Calculated properties

Within r2SCAN ΔSCF on HSE06 geometries, an O atom (bonded to 1 Si at 1.58 Å and 1 Hf at 2.01 Å with an angle of 117°; 3.4 Å from the defect's centre; 0.3 Å into the amorphous SiO2 from the interface) at an O vacancy with 2 Al in place of 2 Hf beside it (charge +2; 1.2 Å into the monoclinic HfO2 from the interface) in a stack of m-HfO2(001)/a-SiO2 heterostructure (remark: atoms' shifts narrowly missed their lab check; one small model of the interface; atoms move off their sites; includes this model's interface dipole) is found to have an O 1s core-level shift (CLS) referenced to the mean binding energy within the m-HfO2 in the absence of the defect of 0.60 eV. Within PBEsol ΔSCF on r2SCAN geometries, bismuth on the aluminum site in rhombohedral LaAlO3 in R-3c (charge 0, atom: O with 1 Al at 1.78 Å, 1 Bi at 2.20 Å and 4 La at 2.40 to 3.26 Å, 2.2 Å from the defect) (remark: such values missed their lab check) is found to have an EB(O 1s) − EB(O 1s, perfect crystal) of -0.53 eV. An O atom (bonded to 1 H at 0.96 Å, 2 Zn at 2.07 to 2.16 Å and 1 In at 2.32 Å; bonded to the added H; 2.7 Å into the amorphous InGaZnO4 from the interface) at an O vacancy with added H (charge +3; 3.0 Å into the amorphous InGaZnO4 from the interface) in a stack of bilayer of a-SiO2 on top of a-InGaZnO4 was studied in HSE06 ΔSCF (remark: atoms' shifts narrowly missed their lab check; one small model of the interface; includes a wider rearrangement of the stack; an unsure alignment; atoms move off their sites; the passivant doesn't stay bonded at the defect), where its EB − ⟨EB⟩ for O 1s (average taken inside the amorphous InGaZnO4 without the defect) equals 2.05 eV. An O atom (neighbours Zn at 1.96 Å (which has 4 O), In at 2.09 Å (4 O), In at 2.15 Å (5 O), Zn at 2.26 Å (4 O); 3.34 Å from the defect) at an O vacancy holding two H (charge 0; as two H on metals; the missing O was bonded to 1 In, 1 Ga and 1 Zn; nearest metals Ga at 1.7 Å, Zn at 2.0 Å, In at 2.6 Å, Zn at 3.0 Å and In at 3.6 Å) in low-density amorphous InGaZnO4 (5.24 g/cm³) was studied in HSE06 ΔSCF on r2SCAN geometries (remark: not checked against measurements; a learned potential made the glass; includes a lasting rearrangement of the glass), where its O 1s XPS binding energy shift vs. the mean over O atoms in the defect-free film equals 0.38 eV. A surface O atom (bonded to 3 La, and to Al of the adsorbate; 0.7 Å below the adsorbate-free surface's top heavy atom) beside the adsorbed product of the step O-H* + AlMe2Cl → O-AlMeCl* + CH4 on hydroxylated hexagonal La2O3(0001), with 10.0 OH per nm² (coverage 0.83 per nm²) was studied in PBEsol ΔSCF on r2SCAN+rVV10 geometries (remark: its lab check passed, but had no case like this; one of several forms of this termination; the surface is metastable, as it has a lower form; the substrate's O line converged slowly; the product may have lower forms; a little less sure, as it converged slowly), where its ΔBE(O 1s) vs. the substrate peak equals 0.72 eV. Within HSE06 ΔSCF on r2SCAN geometries, an O atom (neighbours Ga at 1.81 Å (which has 4 O), Zn at 2.01 Å (4 O), Zn at 2.06 Å (5 O), In at 2.24 Å (7 O)) in amorphous In-Ga-Zn oxide (In:Ga:Zn = 1:2:1) (defect-free, quenched sample 5) (remark: not checked against measurements; a learned potential made the glass) is found to have an O 1s XPS binding energy shift vs. the mean over O atoms in the defect-free film of -0.54 eV. Within r2SCAN ΔSCF, an O atom (neighbours Ga at 1.90 Å (which has 4 O), In at 2.28 Å (5 O), In at 2.34 Å (6 O), In at 2.35 Å (5 O); 2.48 Å from the defect) at an O vacancy (charge 0; the missing O was bonded to 4 In; nearest metals In at 1.7 Å, In at 2.1 Å, In at 2.1 Å, In at 2.3 Å and Ga at 3.3 Å) in amorphous In-Ga-Zn oxide (In:Ga:Zn = 3:2:1) (remark: not checked against measurements; a learned potential made the glass) is found to have an O 1s XPS binding energy shift vs. the mean over O atoms in the defect-free film of -0.24 eV. Within HSE06 ΔSCF, an O atom (bonded to 2 Si at 1.66 to 1.67 Å with an angle of 130°; bonded to the added Si; 0.4 Å into the amorphous HfO2 from the SiO2/HfO2 interface nearest the channel's lower face) at Si on Hf's site (charge 0; 1.9 Å into the amorphous HfO2 from the SiO2/HfO2 interface nearest the channel's lower face) in a stack of HfO2/SiO2/Si(001) (remark: atoms' shifts narrowly missed their lab check; one small model of the interface; includes a wider rearrangement of the stack; includes this model's interface dipole) is found to have a shift in the oxygen 1s binding energy from its average in the interior of the amorphous SiO2 on the channel's upper face in the structure without the defect of 0.08 eV. An O atom (neighbours Ga at 1.84 Å (which has 4 O), In at 2.17 Å (5 O), In at 2.44 Å (6 O), In at 2.49 Å (5 O); 2.49 Å from the defect) at an O vacancy with one H 2.1 Å away (charge -1; as H on metal; the missing O was bonded to 1 In and 2 Ga; the metals nearest to the vacant site are Ga at 1.6 Å, Ga at 1.6 Å, In at 2.3 Å, Ga at 3.5 Å and Ga at 3.8 Å) in amorphous InGaZnO_x (In/Ga/Zn molar ratio 2/3/1) was studied in HSE06 ΔSCF on r2SCAN geometries (remark: not checked against measurements; a learned potential made the glass; metals trap two of the electrons, and in HSE06 such forms are almost never as stable as charge +1; without the cell's charged background, about 0.2 eV higher per unit of positive charge), where its O 1s XPS binding energy shift vs. the mean over O atoms in the defect-free film equals -0.37 eV. Within r2SCAN ΔSCF on HSE06 geometries, an O atom (bonded to 3 Al at 1.78 to 1.93 Å; 4.3 Å from the defect's centre; 5.1 Å into the amorphous Al2O3 from the other interface) at an O vacancy (charge +2; 4.2 Å into the amorphous Al2O3 from the interface) in a stack of bilayer of a-HfO2 on top of a-Al2O3 (remark: atoms' shifts narrowly missed their lab check; one small model of the interface; includes a wider rearrangement of the stack) is found to have an EB − ⟨EB⟩ for O 1s (average taken inside the amorphous Al2O3 without the defect) of 0.93 eV. An O atom (bonded to 2 Ge at 1.76 Å with an angle of 136°; 3.5 Å from the defect's centre; 0.9 Å into the amorphous GeO2 from the interface) at a Ge dangling bond (backed by three Ge) (charge 0; spin moment 1 μB; 1.5 Å into the Ge from the interface) in a stack of GeO2-on-germanium system with (001) substrate orientation was studied in HSE06 ΔSCF (remark: atoms' shifts narrowly missed their lab check; one small model of the interface; the mean of any spin-split line), where its EB − ⟨EB⟩ for O 1s (average taken inside the amorphous GeO2 without the defect) equals -1.01 eV. Within LAK ΔSCF on r2SCAN geometries, an O atom (neighbours Ga at 1.80 Å (which has 4 O), Ga at 1.89 Å (4 O), Zn at 1.98 Å (4 O)) in a-Ga-Zn-O (cation ratio Ga:Zn = 1:2) (pristine, quenched model 3) (remark: not checked against measurements; a learned potential made the glass) is found to have an O 1s XPS binding energy shift vs. the mean over O atoms in the defect-free film of 0.05 eV.